YRh3Si2 in Cccm by r²SCAN+rVV10, from the Fermi surface => mean plasma energy ħω_p 2.99 eV
Pd1 Se1 Te1 in #156 by r²SCAN+rVV10, from the Fermi surface => mean plasma energy ħω_p 4.97 eV
Fe1 Ir4 Rh1 in #47 by r²SCAN, from the Fermi surface => mean plasma energy ħω_p 5.89 eV
Fe2 Ga1 V1 in #225 by r²SCAN, from the Fermi surface => mean plasma energy ħω_p 3.16 eV
Zr2SnC MAX phase in #194 by r²SCAN, from the Fermi surface => mean plasma energy ħω_p 4.81 eV
Au2 Ga1 Mg1 in #194 by r²SCAN, from the Fermi surface => mean plasma energy ħω_p 6.44 eV
K2MoAs2 in R-3 by r²SCAN, from the Fermi surface => mean plasma energy ħω_p 1.86 eV
ZrIrSn in P-62m by r²SCAN+rVV10, from the Fermi surface => mean plasma energy ħω_p 2.85 eV
B4 Lu1 Ti1 in #191 by r²SCAN, from the Fermi surface => mean plasma energy ħω_p 5.56 eV
In1 Ni3 S2 Sn1 in #166 by r²SCAN, from the Fermi surface => mean plasma energy ħω_p 3.84 eV
Mo3 Na1 Te9 in #8 by r²SCAN+rVV10, from the Fermi surface => mean plasma energy ħω_p 1.85 eV
Sc5 Tl3 in #140 by r²SCAN, from the Fermi surface => mean plasma energy ħω_p 1.72 eV
Cs3 Tl5 in #160 by r²SCAN+rVV10, from the Fermi surface => mean plasma energy ħω_p 1.54 eV
Fe3 H1 V3 in #123 by r²SCAN, from the Fermi surface => mean plasma energy ħω_p 3.64 eV
Ba3 N1 Te1 in #194 by PBE, from the Fermi surface => mean plasma energy ħω_p 2.65 eV
Hf2 Pb1 in #139 by PBEsol, from the Fermi surface => mean plasma energy ħω_p 3.88 eV